Task: estimate the GGA-PBE result for an orthorhombic HInO2(100) slab [Pmn21, No. 31] (9.9 Å film).
Answer: electron affinity (EA) 4.7 eV

Q: What does r²SCAN give for Ti substituting for Sb in a sheet of SnSb2Te4 (1 in 8) (remark: doubtful: the run may have ended in a false, metastable or unconverged electronic or spin state)?
A: The electron affinity (EA) is 4.2 eV.

Q: What does HSE06@PBE give for a hexagonal SiGe(10-10) slab [P63mc, No. 186] (13.6 Å film, hydrogen-capped)?
A: The electron affinity (EA) is 3.4 eV.

Q: What does GGA-PBE give for a tetragonal SnPb2S3(110) slab [I4/mmm, No. 139] (11.9 Å film)?
A: The electron affinity (EA) is 3.2 eV.

Q: What does HSE06@PBE give for a chalcopyrite AgInTe2(110) slab (4.6 Å film)?
A: The electron affinity (EA) is 3.7 eV.

Task: estimate the LDA result for an orthorhombic B3N2P(100) slab [Imm2, No. 44] (8.3 Å film).
Answer: electron affinity (EA) 4.6 eV

As measured, GaSe (phase not stated) has an electron affinity of 3.35 eV.
Task: estimate the revPBE+D3(BJ) result for a 2D sheet of 2H ε-GaSe (2 layers).
Answer: electron affinity (EA) 3.8 eV

Task: estimate the r²SCAN result for a sheet of CdZnCl4 [C2/m] (2 layers).
Answer: electron affinity (EA) 3.7 eV

Experimentally, SnO2 (P42/mnm) has an electron affinity of 4.8 eV.
Task: estimate the vdW-DF-cx result for a tetragonal rutile SnO2(001) slab (4.8 Å film).
Answer: electron affinity (EA) 5.7 eV

Q: What does PW91 give for the (11-20) surface of InGaAsSb [R3m] (6.6 Å film)?
A: The electron affinity (EA) is 4.5 eV.

Task: estimate the GGA-PBEsol result for a 2D sheet of Cr2F3Cl3 (remark: doubtful).
Answer: electron affinity (EA) 4.7 eV

Task: estimate the GGA-PBE result for an orthorhombic MgZnO2(100) slab [Pmn21, No. 31] (8.3 Å film).
Answer: electron affinity (EA) 3.6 eV

In experiments on InN (P63mc), the electron affinity is 5.8 eV.
Task: estimate the PW91 result for an InN(11-20) slab (5.3 Å film).
Answer: electron affinity (EA) 4.8 eV

Q: What does PBE+D3(BJ) give for the (100) surface of SrCa2F6 [I4/mmm] (5.9 Å film)?
A: The electron affinity (EA) is 0.9 eV.

Q: What does r²SCAN+D4 give for a sheet of Sb2S3 [Pnma] (2 layers)?
A: The electron affinity (EA) is 4.1 eV.

Task: estimate the HSE06@PBE result for a sheet of ReAg2Cl6 [R-3] (2 layers).
Answer: electron affinity (EA) 4.7 eV

Task: estimate the r²SCAN+rVV10 result for a sheet of Nb2S5 [Pmmn] (1 layer).
Answer: electron affinity (EA) 5.8 eV

In the lab, the (110) surface of InSb (F-43m) shows an electron affinity of 4.59 eV (single crystal, (110) face, photoelectric threshold minus gap).
Task: estimate the HSE06+D3(BJ) result for the (110) surface of zinc-blende InSb [F-43m] (9.2 Å film).
Answer: electron affinity (EA) 3.5 eV

Q: What does LDA give for a monoclinic Te8Se(100) slab [C2, No. 5] (11.1 Å film)?
A: The electron affinity (EA) is 4.4 eV.

Q: What does revPBE give for the (11-20) surface of InGaAlAs3 [P3m1] (10.3 Å film)?
A: The electron affinity (EA) is 3.8 eV.

Task: estimate the PBE+D3(BJ) result for a monoclinic SnGeO4(001) slab [P2/c, No. 13] (10.1 Å film).
Answer: electron affinity (EA) 6.6 eV

Task: estimate the GGA-PBE result for a 2D sheet of Pb3BrCl5.
Answer: electron affinity (EA) 4.3 eV

Q: What does GGA-PBEsol give for the (010) surface of CaZnF4 [Cmmm] (14.1 Å film)?
A: The electron affinity (EA) is 3.5 eV.

Task: estimate the GGA-PBE result for the (10-10) surface of Ga3Sc2AlN6 [P31m] (4.9 Å film).
Answer: electron affinity (EA) 2.7 eV